* orthorhombic LaRh3Si2 in Imma: r2SCAN energy of formation -1.12 eV per atom